Computed values

Ti2CuSn (#123), neutral Sn monovacancy (VSn), 32-atom cell | r2SCAN+SOC | electronic density of states near the Fermi level (within about 0.4 eV): 1.027 states/eV per atom
K2MnSe2 (#72), neutral K monovacancy (VK), 30-atom cell | DFT-r2SCAN (remark: not the ground state) | cell spin magnetic moment: 29 μB | max. atomic spin moment ms: 4.393 μB